Simulation summary

Compound & Case & Method & Remark & Initial-state O 1s binding-energy shift (relative to its element's mean in the defect-free film) [eV] & Initial-state O 1s binding-energy shift (relative to the same atom without the defect) [eV] \\
\hline
amorphous InGaZnO4 (cooled at 3 K/ps) & O atom (bonded to 1 Ga and 3 Zn; to 1 In, 1 Ga and 2 Zn without the defect; 2.13 Å from the defect) at interstitial H (charge -1; as a hydroxyl; nearest metals Zn at 2.3 Å, Zn at 2.5 Å, In at 2.6 Å, In at 2.6 Å and Ga at 3.0 Å) & r2SCAN & not checked against measurements; a learned potential made the glass; it may ionize in a larger cell; metals trap two of the electrons, and in HSE06 such forms are almost never as stable as charge +1; without the cell's charged background, about 0.2 eV higher per unit of positive charge; with the core hole its sign may differ & -0.06 & -0.45 \\